{"formula": "polar o-Hf₀.₅Zr₀.₅O₂ with 6.25% of the cations replaced by Sn", "case": "(001) film, in-plane biaxial strain +2%, a single quasi-random Hf₁₅Zr₁₅Sn₂O₆₄ configuration", "xc": "PBEsol", "remark": "not checked against measurements", "mean static dielectric constant at fixed strain": 26.6, "static dielectric constant perpendicular to the film plane at constant strain": 27.6, "mean high-frequency relative permittivity": 5.30, "static relative permittivity εr along the long axis a at constant strain": 21.6, "constant-strain static dielectric constant, b-axis component": 30.5, "static k value along the polar c axis at fixed strain": 27.6}
{"formula": "(001) SrTiO₃/LaAlO₃ perovskite SL", "case": "P4bm phase, stress-free 3/1 cation-layer sequence, a ≤ b along the pseudocubic axes", "xc": "PBEsol", "remark": "not checked against measurements; omits the quantum motion that keeps real SrTiO3 non-polar", "mean polar off-centring of titanium along the a axis [Å]": 0.000, "average polar shift of Ti in the b direction [Å]": 0.000, "site-averaged Ti polar displacement δc [Å]": 0.070, "ionic polarisation using formal charges [μC cm⁻²]": 6.3}
{"formula": "Al3Sc", "sg": "Pm-3m", "case": "Ru migration by the vacancy mechanism, on Al's site, paired with a vacancy of Al", "xc": "RPBE on r2SCAN geometries", "remark": "the same calculation in r2SCAN missed its lab check", "Ea for diffusion at constant cv [eV]": 1.85}
{"formula": "non-crystalline In–Ga–Zn oxide with [In]:[Ga]:[Zn] = 1:1:4", "case": "O atom (bonded to 1 In, 1 Ga and 2 Zn at 1.93 to 2.22 Å), no defects, quench #3", "xc": "r2SCAN with semicore states", "remark": "such values missed their lab check; a learned potential made the glass", "nuclear quadrupole coupling constant C_Q of ¹⁷O [MHz]": -3.14}
{"formula": "gaseous Mo(O2CH)3", "case": "name: tris(formato)molybdenum", "xc": "binary-encounter-Bethe (BEB) theory on Hartree-Fock orbitals with an ωB97M-V threshold", "remark": "not checked against measurements; Hartree-Fock's electronic state may differ from DFT's", "peak value of the total electron ionisation cross-section Q_ion [Å²]": 16.6, "electron energy at the ionization cross section maximum [eV]": 98}
{"formula": "gaseous NbO(OMe)", "case": "name: methoxooxoniobium", "xc": "ωB97X-D3(BJ)", "center-to-ligand d_min(Nb–O) [Å]": 1.694, "longest Nb–O distance from the central atom to a ligand [Å]": 1.894, "angle between two Nb–O bonds [degrees]": 119}
{"formula": "gas-phase dissociation C5Me5H⁺ → C10H15⁺ (SMILES [CH2]C1=C(C)C(C)C(C)=C1C) + H", "case": "parent molecule: pentamethylcyclopentadiene", "xc": "ωB97M-V//ωB97X-D3(BJ)", "remark": "not checked against measurements", "0 K dissociation energy [eV]": 3.26}
{"formula": "TaC", "sg": "Fm-3m", "case": "Cl at a vacancy trap on the Ta sublattice, Cl next to 5 Ta and 9 C, host C displaced off the lattice sites, including the vacancy's formation, Cl taken from Cl2 gas, removed Ta referred to the pure element", "xc": "r2SCAN+rVV10 on rescaled r2SCAN geometries", "remark": "not checked against measurements", "dissolution energy neglecting zero-point vibrations [eV]": 7.01, "solution energy including r2SCAN zero-point energy [eV]": 7.05}
{"formula": "NH₂ on Mo(110) with 1.7 preadsorbed C₆H₆ per nm²", "case": "slab cell with a surface area of 1.75 nm²", "xc": "rev-vdW-DF2", "shortest adsorbate-to-substrate N–Mo bond distance [Å]": 2.18, "d_N–H of the adsorbed species [Å]": 1.02}
{"formula": "the gas-phase dissociative electron attachment e⁻ + C2F5I → CF2I⁻ + CF3", "case": "parent molecule: pentafluoroiodoethane", "xc": "CCSD(T)//ωB97X-D3(BJ)", "remark": "not checked against measurements", "thermochemical threshold at 0 K [eV]": 1.41}
{"formula": "3C-SiC", "sg": "F-43m", "case": "interstitial O, in the lowest form on its migration path", "xc": "HSE06", "remark": "depends on the cell's size; not checked against measurements", "minimum principal component of the elastic dipole tensor for q = 0 (positive = expansive) [eV]": 2.7, "middle principal value of the elastic dipole tensor Pij at q = 0 (positive = expands the crystal) [eV]": 5.6, "elastic dipole tensor, max. principal value (q = 0, > 0 for expansion) [eV]": 35.3}
{"formula": "aqueous cleavage of the Si-N bond of SiF3-NHSiH3 (a cluster model of silicon nitride) by water (helped by NH4⁺)", "case": "explicit solvation by 3 further H2O, 1 mol dm⁻³ etchant, by an associative mechanism", "xc": "ωB97M-V/SMD//B3LYP-D4", "remark": "this method missed its lab check; in ωB97M-V/SMD it lies below a neighboring minimum, so is no barrier from that side", "Gibbs free energy of the second transition state (H transfer) relative to the separated reactants at 25 °C [kJ mol⁻¹]": 26.2, "G_rel of the 3rd TS (H transfer, T = 25 °C, zero at separated reactants) [kJ mol⁻¹]": 23.7}